Simulation summary

PBE+D3(BJ) predicts that wurtzite magnesium telluride (P6$_3$mc, #186) has a conduction-band effective mass of 0.18 mₑ.

DFT-PBEsol gives B3 beryllium telluride (+1% uniaxial deformation along [111]) a conduction-band effective mass of 0.34 mₑ.

GLLB-SC predicts that calcium zinc nitride (Ca$_2$ZnN$_2$) (I4/mmm, #139) (remark: doubtful) has a conduction-band effective mass of 1.33 mₑ.

rVV10 gives B2NP (I-42d) (+0.5% biaxial strain in the (110) plane) a conduction-band effective mass of 0.36 mₑ.

GFN1-xTB (tight binding) gives w-boron nitride (P6$_3$mc, #186) (+1.6% biaxial strain parallel to (11-20)) a conduction-band effective mass of 1.27 mₑ.

DFT-PBE predicts that rock-salt MgS (Fm-3m) (at 5 GPa) has a conduction-band effective mass of 0.34 mₑ.

DFT-PBE gives In$_2$BP$_3$ (I-4m2, #119) (remark: doubtful: the gap is so narrow that the bands may be inverted) a conduction-band effective mass of 0.13 mₑ.

DFT-PBEsol predicts that ordered Ga$_{0.25}$Al$_{0.75}$N (P-4m2, #115) has a conduction-band effective mass of 0.37 mₑ.

DFT-PBEsol predicts that rhombohedral potassium niobate (R3m, #160) has a conduction-band effective mass of 0.65 mₑ.

mBJ gives cubic perovskite CsHgF$_3$ (Pm-3m, #221) a conduction-band effective mass of 0.47 mₑ.

PW91 gives lithium cyanamide (I4/mmm, #139) (under 6 GPa pressure) a conduction-band effective mass of 0.70 mₑ.

GFN1-xTB (tight binding) gives zinc-blende SiGe (F-43m) (at 0.5 GPa) a conduction-band effective mass of 0.30 mₑ.

DFT (LDA) predicts that fluorite cadmium fluoride (Fm-3m, #225) (+2.4% biaxial strain parallel to (001)) has a conduction-band effective mass of 0.36 mₑ. Measurements on unstrained CdF2 (Fm-3m) find an electron mass of 0.4 m_e.

MS2 predicts that MgZn2O3 (I4/mmm) has a conduction-band effective mass of 0.23 mₑ.

vdW-DF-cx gives ordered Sc$_{0.5}$In$_{0.5}$N (R3m, #160) a conduction-band effective mass of 0.20 mₑ.

DFT-r2SCAN gives antifluorite Rb2Se (Fm-3m) a conduction-band effective mass of 0.33 mₑ.

PBE+D3(BJ) gives ordered Ge$_{0.5}$Si$_{0.5}$C (P-6m2, #187) (ε = -3% along [1-100], all other strain components zero) a conduction-band effective mass of 0.42 mₑ.

DFT-PBEsol predicts that ordered AlP$_{0.5}$Sb$_{0.5}$ (P-4m2, #115) (+1.5% uniaxial deformation along [001]) has a conduction-band effective mass of 0.26 mₑ.

DFT-PBEsol gives Ba$_2$SrAl$_3$Si$_3$H$_3$ (R3, #146) a conduction-band effective mass of 0.27 mₑ.

rSCAN gives gallium phosphide (+1.5% biaxial strain parallel to (001)) (remark: doubtful: the k-points may have missed a band edge, or a crossing of bands) a conduction-band effective mass of 0.31 mₑ. Experiment gives GaP (F-43m) an electron mass of 0.25 m_e (n-type, cyclotron mass, B along [100], pulsed-field cyclotron resonance).

DFT-PBE gives BPSe$_4$ (I-4, #82) a conduction-band effective mass of 0.85 mₑ.

DFT (LDA) gives wurtzite ZnO (P63mc) (+3.6% biaxial strain in the (0001) plane) a conduction-band effective mass of 0.14 mₑ. When unstrained ZnO (wurtzite, P63mc) is measured, the electron mass is 0.27 m_e.

DFT-PBEsol gives NaCl-type strontium oxide (+1% biaxial strain parallel to (111)) a conduction-band effective mass of 0.50 mₑ. Measurements on unstrained SrO (Fm-3m) find an electron mass of 0.77 m_e (polaron, Hall mobility).

DFT-r2SCAN predicts that gallium aluminum arsenide (Ga$_2$AlAs$_3$) (I-4m2, #119) (+1.5% uniaxial deformation along [100]) has a conduction-band effective mass of 0.08 mₑ.